DFT results

compound  space group  case  theory  remark  result
Hg3Pd7Ba2O14  C2/m, monoclinic  -  r2SCAN  -  mean density of states in a window of roughly ±0.4 eV centred on EF 0.146 states/eV per atom
PbHfZr2Si2O12  C2, monoclinic  -  PBEsol  -  volume per atom 20.7 Å³ per atom
ordered Sn0.2Si0.8C  P3m1, trigonal  neutral C vacancy defect (site 2 of 5), 40-atom cell, from the pure elements  PBEsol  -  formation energy 3.69 eV
ordered In0.75Ga0.25Sb0.25P0.75  R3m, rhombohedral  Cd atom occupying a Ga lattice site, 1 in 4  r²SCAN+SOC  doubtful: it includes the strain energy of another functional's geometry  substitutional energy 0.81 eV